Calculated properties

ferroelectric orthorhombic (Pca2_1) Hf0.5Zr0.5O2(111) sandwiched between short-circuited Ir(111) electrodes, 6 cation planes thick, ordered alloy, fcc Ir strained to fit the film, abrupt single-domain model, polarization counted from cubic fluorite, with 1/2 N added for each outermost cation at its top interface, polarized away from the top interface / PBEsol on r²SCAN+rVV10 geometries (remark: not checked against measurements; includes any change in the interface's reconstruction) / energy change on adding nitrogen to the stoichiometric interface from N2 at 0 K, no correction applied: 0.25 eV per N added
wurtzite-structured Al0.67Sc0.33N(0001) thin film with ruthenium (0001) top and bottom electrodes shorted together, 8 cation planes thick, ordered alloy with zigzag chains of the rarer cation, hcp Ru strained to fit the film, abrupt single-domain model, with 1 N added for each outermost cation at its top interface, polarized toward the top interface / LDA on r²SCAN+rVV10 geometries (remark: not checked against measurements; includes any change in the interface's reconstruction) / energy change on adding nitrogen to the stoichiometric interface from N2 at 0 K, no correction applied: -1.37 eV per N added